DFT results

[transition-state theory on optB88-vdW//r2SCAN+rVV10] non-crystalline SiO2 with 4.1 surface OH groups per square nanometer, reaction O-[C3H9Si]* + Ir(acac)3 → O-Ir(acac)2* + [C3H9Si]acac (Ir(acac)3 = tris(acetylacetonato)iridium) at a full inhibitor layer of (dimethylamino)trimethylsilane (bound by SiMe3(NMe2) + H* → SiC3H9* + C2H7N; 2.8 per nm²), less one molecule per cell,, supercell area 1.45 nm², p_gas = 10 Pa (remark: not checked against measurements; a higher saddle may lie on the way; one patch of a glass that a learned potential made; the slab has a lower form; with estimated vibrations): log10 of the net rate per site in s⁻¹ at 150 °C, for this reaction in the absence of competing ones = -29.6, log10 of the net rate per site in s⁻¹ at 250 °C, for this reaction in the absence of competing ones = -24.8, log10 of the net rate per site in s⁻¹ at 350 °C, for this reaction in the absence of competing ones = -21.6